Simulation summary

When Hf3Zr3SiC2N3 (space group Cm) is calculated with DFT (PBEsol), the volume is 13.1 Å³ per atom.

When the (100) surface of HInO2 (space group Pmn21) (6.6 Å film) is calculated with MACE-MPA-0 (machine-learned potential), the surface energy is 1.06 J/m².

We ran HSE06 hybrid DFT on an ultrathin sheet of gallium sulfide GaS and found that its ionization energy is 6.72 eV.

We ran MACE-MPA-0 (machine-learned potential) on ScTaO4 (space group I-4m2) and found that its bulk modulus is 165 GPa.

We ran PET-MAD-S 1.6 (machine-learned potential) on LiWO3 (space group R-3c) and found that its volume is 10.3 Å³ per atom.

We ran DFT-LDA on bcc Fe and found that its density of states within about 0.2 eV of the Fermi level is 0.981 states/eV per atom, its mean Fermi velocity is 3.948 10⁵ m/s, its spin polarisation near the Fermi level is 45.66 % and its largest spin moment on one atom is 2.176 μB. When it is measured, the ordered moment is 2.22 μB (bcc, for Fe, polarised neutron diffraction).

We ran PBE+D4 on a neutral Cl-site vacancy (V_Cl) (next to 1 Mg and 2 Zn) in magnesium zinc chloride MgZnCl4 (space group P2/m) (24-atom cell) and found that its net spin moment of the cell is 1 μB and its largest spin moment on one atom is 0.648 μB.

When substitutional Al on the In site (Al_In) in zincblende InAs (1 in 16) is calculated with DFT (PBEsol), the lattice constant a is 6.061 Å, the mean distance from the doped site to its 4 nearest neighbours is 2.484 Å and the change in volume per atom is -1.325 %.

When the intermetallic NiZnGa4 (100) surface (space group C2/m) (13.3 Å film) is calculated with DFT-LDA (remark: doubtful: the k-mesh, or the interpolation on it, may be too coarse), the density of states within about 0.2 eV of the Fermi level is 0.370 states/eV per atom.

We ran DFT (PBE) on substitutional Ag on the Cu site (Ag_Cu) in quadruple perovskite SrCu3Sn4O12 (1 in 6) and found that its lattice constant a is 7.838 Å and its change in volume per atom is 1.385 %.

We ran vdW-DF-C09 on In4AsN3 (space group Pm-3m) (remark: doubtful: it includes the strain energy of another functional's geometry) and found that its formation energy is 0.32 eV per atom.

We ran PET-OMat-S (machine-learned potential) on a neutral Si self-interstitial (Si_i) in alpha-Si3N4 (28-atom cell, N-rich) and found that its formation energy is 8.47 eV.

We ran DFT (PBE) on a neutral Si-site vacancy (V_Si) (site 1 of 3) in Si6GeC5 (space group P31m) (36-atom cell, from the pure elements) and found that its formation energy is 2.80 eV.

We ran PET-OMat-S (machine-learned potential) on the intermetallic AgCuSn (100) surface (space group I4/mmm) (8.2 Å film) and found that its surface energy is 0.71 J/m².

We ran DFT (PBEsol) on Ti4SnGeO12 (space group C222) and found that its mean distance from Ge to its 4 nearest neighbours is 1.747 Å.

We ran DFT-LDA on Be6TeSe5 (space group Cm) and found that its density is 4.605 g/cm³, its mean distance to the nearest neighbour is 2.217 Å, its lattice constant a is 6.338 Å, its lattice constant b is 10.98 Å, its lattice constant c is 6.336 Å and its β of the conventional cell is 109.4 °.

When Ta2NbC3 (space group I4/mmm) is calculated with DFT (PBE), the lattice constant a is 3.163 Å, the lattice constant c is 13.46 Å, the density is 12.11 g/cm³, the mean distance to the nearest neighbour is 2.222 Å and the shortest distance between two atoms is 2.207 Å.

When the Hf4CN (010) surface (space group Cmmm) (11.3 Å film) is calculated with SevenNet-l3i5 (machine-learned potential), the surface energy is 1.16 J/m².

We ran optB88-vdW on the Al2AsSb (11-20) surface (space group R3m) (12.6 Å film) (remark: doubtful: it includes the strain energy of another functional's geometry) and found that its surface energy is 0.71 J/m².

When intermetallic Co3Cu (space group P-6m2) is calculated with PET-OMat-S (machine-learned potential), the bulk modulus is 172 GPa.

When substitutional Nb on the W site (Nb_W) (site 2 of 2) in magnesium zinc tungsten oxide MgZnW2O8 (space group P2) (1 in 4) is calculated with DFT (PBE), the lattice constant a is 4.738 Å, the lattice constant b is 5.807 Å, the lattice constant c is 5.000 Å, the mean distance from the doped site to its 6 nearest neighbours is 2.029 Å and the change in volume per atom is 0.828 %.

We ran DFT-LDA on Ga3Al3As3Sb2P (space group P31m) (remark: doubtful) and found that its electron effective mass is 0.25 electron masses.

When PdSeS (space group P2_13) is calculated with PET-OMAD-S (machine-learned potential), the shear modulus (Hill average) is 19.02 GPa, the Young's modulus (Hill average) is 53.51 GPa, the highest zone-centre vibration of the computed cell is 301.7 cm⁻¹, the Poisson's ratio (Hill average) is 0.406, the longitudinal speed of sound in a polycrystal is 4.252 km/s and the transverse speed of sound in a polycrystal is 1.689 km/s.

We ran DFT (PBE) on face-centered cubic Ir and found that its density of states within about 0.2 eV of the Fermi level is 0.902 states/eV per atom and its mean Fermi velocity is 7.987 10⁵ m/s.